DFT-LDA predicts that the neutral Se_W defect (site 3 of 3) in ordered WSe0.5Te1.5 (P-6m2) (48 atoms per supercell, pure elements as reference) (remark: doubtful: it includes the strain energy of another functional's geometry) has a formation energy E_f of 2.0 eV.
r2SCAN+rVV10 predicts that the neutral Va_Na defect (next to 3 S and 3 Se) in Na2Nb2Se3S (P3m1) (32 atoms per supercell, pure elements as reference) has a formation energy E_f of 1.5 eV.
DFT (PBEsol) gives the neutral Va_K defect (site 1 of 3) in K3BiO4 (P-1) (32 atoms per supercell, pure elements as reference) a formation energy E_f of 3.9 eV.
DFT (PBEsol) gives the neutral Be_As defect in BeGePAs (I212121) (64 atoms per supercell, pure elements as reference) a formation energy E_f of 2.9 eV.
HSE06 hybrid DFT predicts that the neutral C_N defect (site 1 of 2) in Zr8Ge2C3N3 (P-3m1) (48 atoms per supercell, pure elements as reference) (remark: doubtful: it includes the strain energy of another functional's geometry) has a formation energy E_f of 1.2 eV.
MS0 predicts that a neutral S vacancy in Zr2PdS4 (I41/amd) (28-atom cell, from the pure elements) (remark: doubtful: it includes the strain energy of another functional's geometry) has a formation energy E_f of 3.7 eV.
r2SCAN meta-GGA gives the neutral N_i defect in Ti4C3O (R-3m) (32 atoms per supercell, pure elements as reference) a formation energy E_f of 1.6 eV.
HSE06 hybrid DFT predicts that a neutral Sb-on-Ga antisite (site 2 of 3) in Ga5Al2Sb7 (P1) (28-atom cell, from the pure elements) (remark: doubtful: it includes the strain energy of another functional's geometry) has a formation energy E_f of 2.3 eV.
DFT (PBEsol) gives the neutral Va_Sb defect (8-fold site) in KMg4Sb3 (P4/mmm) (32 atoms per supercell, pure elements as reference) (remark: doubtful) a formation energy E_f of 2.8 eV.
HSE06 hybrid DFT predicts that the neutral In_Sc defect (site 3 of 3) in ordered Sc0.75In0.25N (Cmmm) (32 atoms per supercell, pure elements as reference) (remark: doubtful: it includes the strain energy of another functional's geometry) has a formation energy E_f of 4.8 eV.
r2SCAN+rVV10 predicts that a neutral Ni-on-Pd antisite (next to 4 Fe, 2 Ni and 6 Pd) in FePd2Ni (P2/m) (32-atom cell, from the pure elements) (remark: doubtful: it includes the strain energy of another functional's geometry) has a formation energy E_f of 0.0 eV.
HSE06 hybrid DFT predicts that the neutral Va_Si defect (site 5 of 5) in GeSi5 (P-6m2) (48-atom supercell, Si-rich conditions) (remark: doubtful: the cell, or its vacuum, may be too small for this result) has a formation energy E_f of 3.0 eV.
HSE06 hybrid DFT gives the neutral Rh_Mg defect (site 2 of 2) in SrMg2Rh (R3m) (32 atoms per supercell, pure elements as reference) (remark: doubtful: it includes the strain energy of another functional's geometry) a formation energy E_f of 0.4 eV.
r2SCAN-L predicts that a neutral Sn-on-Yb antisite (11-fold site) in Yb2Sn (P63/mmc) (36-atom cell, Sn-rich) (remark: doubtful: it includes the strain energy of another functional's geometry) has a formation energy E_f of 0.1 eV.
HSE06 hybrid DFT gives the neutral Va_Al defect in BaGaAl (P3m1) (54 atoms per supercell, pure elements as reference) (remark: doubtful: it includes the strain energy of another functional's geometry) a formation energy E_f of 1.3 eV.
PET-OMAD-S (machine-learned potential) gives the neutral Mg_Y defect in MgY2AlN (P4/mmm) (40 atoms per supercell, pure elements as reference) a formation energy E_f of 1.5 eV.
DFT-LDA predicts that a neutral As vacancy in LiMnAs (P4/nmm) (24-atom cell, from the pure elements) (remark: doubtful: it includes the strain energy of another functional's geometry) has a formation energy E_f of 3.8 eV.
HSE06 hybrid DFT gives a neutral vanadium-on-In antisite (site 1 of 2) in ZnIn2VO6 (P1) (30 atoms per supercell, pure elements as reference) a formation energy E_f of -2.9 eV.
MACE-MPA-0+D3(BJ) (machine-learned potential) gives the neutral Ru_Fe defect in RuFeP4 (P2/m) (24 atoms per supercell, pure elements as reference) a formation energy E_f of 0.1 eV.
DFT (PBEsol) gives the neutral Ba_Ca defect in BaCaZnIn (F-43m) (32 atoms per supercell, pure elements as reference) a formation energy E_f of 0.1 eV.
PET-OMAD-S (machine-learned potential) gives the neutral Va_W defect in VW (Pm-3m) (32-atom supercell, W-rich conditions) a formation energy E_f of 3.5 eV.
OFR2 predicts that the neutral Ga_Pd defect in MgRhPdGa (F-43m) (32 atoms per supercell, pure elements as reference) has a formation energy E_f of 2.0 eV.
HSE06 hybrid DFT predicts that the neutral Ge_i defect in Ge5Si2C (Cmm2) (32 atoms per supercell, pure elements as reference) (remark: doubtful: it includes the strain energy of another functional's geometry) has a formation energy E_f of 2.5 eV.
vdW-DF2 predicts that the neutral N_i defect in Sc3Ag4Ge2 (P31m) (27 atoms per supercell, pure elements as reference) (remark: doubtful: it includes the strain energy of another functional's geometry) has a formation energy E_f of -0.3 eV.